Computed values

| compound | space group | method | result |
|---|---|---|---|
| SrZn2Al2 | #139 | r²SCAN | width of the photon-energy interval showing hyperbolic behaviour 0.00 eV; C* 2; lightness in CIE L*a*b* colour space 80; colour coordinate a* -2; CIELAB b* -1; minimum ħω_p over polarizations 5.60 eV |
| Ba3Sn4F2 | #139 | r²SCAN+rVV10 | width of the photon-energy interval showing hyperbolic behaviour 2.26 eV; C* 1; lightness in CIE L*a*b* colour space 85; colour coordinate a* -1; CIELAB b* 1; minimum ħω_p over polarizations 0.14 eV |
| Ta2SiNS4 | P-3m1 | r²SCAN+rVV10 | width of the photon-energy interval showing hyperbolic behaviour 0.44 eV; C* 6; lightness in CIE L*a*b* colour space 60; colour coordinate a* 1; CIELAB b* -6; planar-surface αs 63 % |
| InSb2Te | #166 | r²SCAN | width of the photon-energy interval showing hyperbolic behaviour 0.00 eV; C* 6; lightness in CIE L*a*b* colour space 71; colour coordinate a* -1; CIELAB b* -6; planar-surface αs 58 % |
| half-Heusler TiNiSb | - | r²SCAN | width of the photon-energy interval showing hyperbolic behaviour 0.00 eV; C* 5; lightness in CIE L*a*b* colour space 74; colour coordinate a* -3; CIELAB b* -4; minimum ħω_p over polarizations 3.56 eV |
| ZrMoP | #189 | r²SCAN | width of the photon-energy interval showing hyperbolic behaviour 0.00 eV; C* 2; lightness in CIE L*a*b* colour space 78; colour coordinate a* -2; CIELAB b* 2; minimum ħω_p over polarizations 2.02 eV |
| Ta2Se | #129 | r²SCAN+rVV10 | width of the photon-energy interval showing hyperbolic behaviour 0.00 eV; C* 7; lightness in CIE L*a*b* colour space 74; colour coordinate a* 4; CIELAB b* 5; minimum ħω_p over polarizations 2.18 eV |
| D023 MgAg3 | - | r²SCAN | width of the photon-energy interval showing hyperbolic behaviour 0.00 eV; C* 25; lightness in CIE L*a*b* colour space 95; colour coordinate a* -1; CIELAB b* 25; minimum ħω_p over polarizations 6.29 eV |
| Li19Cu6Cl17 | #65 | r²SCAN | width of the photon-energy interval showing hyperbolic behaviour 1.27 eV; C* 26; lightness in CIE L*a*b* colour space 49; colour coordinate a* 9; CIELAB b* 24; minimum ħω_p over polarizations 0.00 eV |
| SrRh4Ga3Ge3 | #187 | r²SCAN | width of the photon-energy interval showing hyperbolic behaviour 0.00 eV; C* 10; lightness in CIE L*a*b* colour space 81; colour coordinate a* -1; CIELAB b* 10; minimum ħω_p over polarizations 2.81 eV |
| CaRh2Ge2 | I4/mmm | r²SCAN | width of the photon-energy interval showing hyperbolic behaviour 0.00 eV; C* 7; lightness in CIE L*a*b* colour space 74; colour coordinate a* 3; CIELAB b* 6; minimum ħω_p over polarizations 3.83 eV |
| TlAgO2 | #166 | r²SCAN+rVV10 | width of the photon-energy interval showing hyperbolic behaviour 0.00 eV; C* 1; lightness in CIE L*a*b* colour space 54; colour coordinate a* -1; CIELAB b* 0.00; planar-surface αs 81 % |
| ZrPtSi | #62 | r²SCAN | width of the photon-energy interval showing hyperbolic behaviour 0.00 eV; C* 4; lightness in CIE L*a*b* colour space 76; colour coordinate a* 3; CIELAB b* 3; planar-surface αs 48 % |
| CaPd2Si2 | I4/mmm | r²SCAN | width of the photon-energy interval showing hyperbolic behaviour 0.00 eV; lightness in CIE L*a*b* colour space 81; minimum ħω_p over polarizations 5.19 eV; −Re(ε)/Im(ε) at a wavelength of 532 nm 0.70; reflectivity at 532 nm 56 %; T_vis (daylight, 10 nm thick film) 44 % |
| SrPd2Ga | #166 | r²SCAN | width of the photon-energy interval showing hyperbolic behaviour 0.11 eV; C* 1; lightness in CIE L*a*b* colour space 76; colour coordinate a* 1; CIELAB b* 1; minimum ħω_p over polarizations 2.89 eV |
| TiTeSe | #11 | r²SCAN | width of the photon-energy interval showing hyperbolic behaviour 0.00 eV; C* 5; lightness in CIE L*a*b* colour space 62; colour coordinate a* 5; CIELAB b* -1; minimum ħω_p over polarizations 0.53 eV |